DFT results

Pd (100)/WS<sub>2</sub> monolayer
functional: r2SCAN+rVV10 with HSE06 band edges
remark: this method failed a lab check: a barrier's change between two contacts, against spectra
n-type Schottky barrier height: 1.08 eV
p-type Schottky barrier height: 0.983 eV

I41/amd Sn(101) on Pm-3m YZn(111), fit 4
functional: r2SCAN+rVV10
work of separation per unit area: 2.16 J m-2
minimum distance across the interface d<sub>min</sub>: 2.71 Å
Φ(film) − Φ(substrate): 1.81 eV

a-HfSiO<sub>4</sub> with a Pt metal gate
functional: r²SCAN
remark: a learned potential made the glass; this method failed a lab check: effective work function on HfO₂
effective work function of the metal on the dielectric: 5.32 eV

film of ZrTe (10-11) [P-6m2] on MgF<sub>2</sub> (100) [P4<sub>2</sub>/mnm], lattice match 4
functional: r2SCAN+rVV10 with HSE06 band edges
remark: this method failed a lab check: a barrier's change between two metals on one substrate
n-type Schottky barrier height: 1.57 eV
p-type Schottky barrier height: 8.06 eV

film of BiSe<sub>2</sub> (10-1) [C2/m] on Pr<sub>2</sub>O<sub>2</sub>Te (101) [I4/mmm]
functional: r2SCAN+rVV10 with HSE06 band edges
remark: 4f levels left out
E<sub>v</sub>(film) - E<sub>v</sub>(substrate): -0.417 eV
E<sub>c</sub>(film) - E<sub>c</sub>(substrate): -1.72 eV

Pt (100) [Fm-3m]/Ca<sub>3</sub>Ti<sub>2</sub>O<sub>7</sub> (100) [Cmc2<sub>1</sub>]
functional: r2SCAN+rVV10
minimum distance across the interface d<sub>min</sub>: 2.12 Å
interfacial dipole: 3.68 eV

Im-3m Nb(110) on F-43m CdTe(110)
functional: r2SCAN+rVV10 with HSE06 band edges
remark: this method failed a lab check: a barrier's change between two metals on one substrate
n-type Schottky barrier height: -0.236 eV
p-type Schottky barrier height: 1.53 eV

Pt (100) [Fm-3m]/PtGeSe (010) [Pca2<sub>1</sub>]
functional: r2SCAN+rVV10
minimum distance across the interface d<sub>min</sub>: 2.39 Å
interfacial dipole: 0.591 eV